First-principles data

With HSE06, we obtain for ordered Sc0.5In0.5N (#166) (under 15 GPa) a theoretical bandgap of 3.1 eV.

With r2SCAN, we obtain for LaNiO2 (P4/mmm) (-2% biaxial strain in the (100) plane) a theoretical bandgap of 0.0 eV.